First-principles data

Crystal; Space group; System; Theory; Remark; Result
amorphous SiO2 bearing 4.1 fluorine atoms per square nanometer; -; N atom (bonded to 2 C and Hf, and to Si of the surface) of intact adsorbed Hf(NEtMe)4, surface coverage 0.69 nm⁻²; r2SCAN ΔSCF on r2SCAN+rVV10 geometries; "not checked against measurements; one small patch, and a learned potential made the glass; the surface is metastable, as it has a lower form"; "ΔBE(N 1s) relative to N bonded to 2 C and 1 Hf in Hf(NEtMe)4(g) 1.98 eV; initial-state N 1s binding energy shift with respect to N bound to 2 C and Hf in gaseous TEMAH 2.44 eV; N 1s final-state shift vs. N bonded to 2 C and Hf in TEMAHf vapor -0.46 eV"
β-Si3N4(0001) with 6.0 NH2 and 6.0 NH per nm²; -; "N atom (in Cl4H3N2Si2; bonded to H, N and Si; accepting an H bond from N) of the adsorbed product of the step N-Si(SiCl3)Cl2* + N2H4 → N-Si(SiCl3)Cl(NHNH2)* + HCl (earlier: Si2Cl6 binds at N-H and loses Cl as HCl; SiCl3 = trichlorosilyl), coverage 0.67 per nm²"; HSE06 ΔSCF on r2SCAN+rVV10 geometries; "not checked against measurements; the product may have lower forms"; ΔEB(N 1s) relative to N coordinated by 2 H and one N in N2H4 gas -2.17 eV
Ru(0001) slab with H adatoms in threefold fcc sites at full monolayer coverage; -; N atom (bonded to 2 C and Si) of intact adsorbed SiH3(NMe2), surface coverage 0.99 nm⁻²; r2SCAN ΔSCF on r2SCAN+rVV10 geometries; not checked against measurements; "core-level N 1s binding-energy shift (relative to N bonded to 2 C and Si in gaseous SiH3(NMe2), after adding the adsorbate-free surface's work function) -0.81 eV; initial-state part of the N 1s shift (relative to N bonded to 2 C and Si in gaseous SiH3(NMe2), after adding the adsorbate-free surface's work function) 1.97 eV; final-state (screening) part of the N 1s shift (relative to N bonded to 2 C and Si in gaseous SiH3(NMe2), after adding the adsorbate-free surface's work function) -2.78 eV"
BN; F-43m; Be on B's site next to Be on B's site, charge 0, atom: N with 3 B at 1.52 to 1.54 Å and 1 Be at 1.62 Å, 1.6 Å from the defect; r2SCAN ΔSCF; "such values missed their lab check; the ground state's spin is unsure; less sure, as charge may have moved towards the hole"; "N 1s BE shift vs. pristine crystal -1.20 eV; core-hole screening component of the nitrogen 1s XPS chemical shift vs. the defect-free crystal 0.01 eV"
bare amorphous InGaZnO4; -; N atom (bonded to 2 C and Zr, and to Ga of the surface) of intact adsorbed ZrCp(NMe2)3, coverage 0.86 per nm²; HSE06 ΔSCF on r2SCAN+rVV10 geometries; "not checked against measurements; one small patch, and a learned potential made the glass; at best metastable, as a reacted form is lower"; ΔBE N 1s vs. isolated ZrCp(NMe2)3 molecule (N bonded to 2 C and Zr, 3-atom average) 1.35 eV
(-111)-oriented monoclinic HfO2 after surface hydroxylation (2.3 × 10¹⁴ terminal and 2.3 × 10¹⁴ bridging OH groups/cm²); -; "N atom (in C4H12NSi; bonded to 2 C and Si, and to Hf of the surface) of the adsorbed product of the step O-H* + SiH2(NEt2)2 → O-SiH2(NEt2)* + HNEt2, surface coverage 0.76 nm⁻²"; r2SCAN ΔSCF on r2SCAN+rVV10 geometries; "not checked against measurements; the product may have lower forms"; "N 1s binding energy shift with respect to N bonded to 2 C and Si in vapour-phase SiH2(NEt2)2 0.21 eV; initial-state part of the N 1s shift (relative to N bonded to 2 C and Si in gaseous SiH2(NEt2)2) 1.49 eV; final-state (screening) part of the N 1s shift (relative to N bonded to 2 C and Si in gaseous SiH2(NEt2)2) -1.28 eV"
α-gallium nitride; -; H in an interstitial position next to Be substituting for Ga, charge 0, atom: N with 1 Be at 1.70 Å and 3 Ga at 1.95 to 1.97 Å, 1.7 Å from the defect; PBEsol ΔSCF on r2SCAN geometries; such values missed their lab check; N 1s BE shift vs. pristine crystal -0.19 eV
amorphous Ta2O5 with 4.7 OH per nm²; -; "N atom (in C8H24N4Ta; bonded to 2 C and Ta; accepting an H bond from O; one of 4 alike) of the adsorbed product of the step O-H* + Ta(NMe2)5 → O-Ta(NMe2)4* + HNMe2, coverage 0.79 per nm²"; HSE06 ΔSCF on r2SCAN+rVV10 geometries; "not checked against measurements; one small patch, and a learned potential made the glass; the surface is metastable, as it has a lower form; the product may have lower forms"; N 1s binding energy shift with respect to N bonded to 2 C and Ta in gaseous pentakis(dimethylamido)tantalum, average of 5 such atoms -0.59 eV